DFT results

With r2SCAN meta-GGA, we obtain for Mn$_2$Al$_5$ (P6$_3$/mmc) a crystallographic density D$_x$ of 3.97 g cm⁻³, an energy relative to the most stable decomposition products of 12 meV/atom, a cohesive energy of 3.72 eV per atom and a Fermi-level density of states of 0.28 per eV per atom.
With r2SCAN meta-GGA, we obtain for Zn2Fe2OTe3 (P-4m2) a compression modulus of 59 GPa.
Calculations on SmCrTeO6 (P-31c) with r2SCAN+U (remark: 4f moments left out) yield a magnetic moment of 0.00 μB/atom.
Calculations on delafossite CuGaO2 (R-3m) with the relaxation of a second structure type (r2SCAN) yield an E$_g$ (DFT, chalcopyrite structure) of 0.00 eV.
With r2SCAN meta-GGA, we obtain for the (10-12) surface of ZrTa2C3 (P-3m1) a work function Φ of 3.36 eV.
Calculations on NaPF6 (Fm-3m) with r2SCAN+rVV10 yield a compression modulus of 30 GPa.
Calculations on the (210) facet of P$_4$Se$_5$ (Pna2$_1$) with r2SCAN+D4 (remark: perhaps lowered by a distortion) yield a specific surface energy of 0.09 J/m^2.
With HSE06 hybrid DFT, we obtain for Cd$_2$ZnTe$_2$Se (Cmc2$_1$) a computed direct band gap of 1.69 eV.
Calculations on ScFeP (Pnma) with r2SCAN meta-GGA yield a crystallographic density D$_x$ of 5.05 g cm⁻³, an energy relative to the most stable decomposition products of 62 meV/atom, a cohesive energy of 5.09 eV per atom and a Fermi-level density of states of 0.19 per eV per atom.
With r2SCAN+rVV10, we obtain for CuScS$_2$ (P3m1) an enthalpy of formation of -1.50 eV per atom.
With r2SCAN+U, we obtain for RbNiCoF$_6$ (Imma) a compression modulus of 57 GPa.
With r2SCAN meta-GGA, we obtain for Tc$_3$Ru (P6$_3$/mmc) a crystallographic density D$_x$ of 11.70 g cm⁻³, an energy relative to the most stable decomposition products of -2 meV/atom, a cohesive energy of 6.31 eV per atom and a Fermi-level density of states of 0.89 per eV per atom.
With r2SCAN meta-GGA, we obtain for the (11$\bar{2}$1) facet of V$_2$Mn$_4$Al$_3$ (P$\bar{3}$m1) a work function Φ of 4.26 eV.
With HSE06 hybrid DFT, we obtain for BeGaPSe (R3m) a computed direct band gap of 3.40 eV and a computed electronic band gap E$_g$ with SOC included of 2.29 eV.
Calculations on Fe$_3$Zn$_4$ (I4/mmm) with r2SCAN meta-GGA yield an enthalpy of formation of 0.04 eV per atom.
Calculations on K$_2$PbIn$_2$O$_6$ (Cmcm) with r2SCAN meta-GGA yield a crystallographic density D$_x$ of 5.74 g cm⁻³, an energy relative to the most stable decomposition products of -10 meV/atom and a cohesive energy of 4.02 eV per atom.